Computed values

| compound | space group | case | method | result |
|---|---|---|---|---|
| Pt3Si | I4/mcm | (112) face | DFT (r2SCAN) | work function Φ 5.16 eV |
| ordered Zr0.5Ti0.5O2 | Pca2_1 | (100) face | DFT (r2SCAN) | IP 7.57 eV |
| B20 iron monogermanide | - | - | DFT (r2SCAN) | formation energy from the elements 0.11 eV atom⁻¹ |
| Ba2FeN | I4/mcm | - | DFT (r2SCAN) | volume 29.8 Å³ per atom |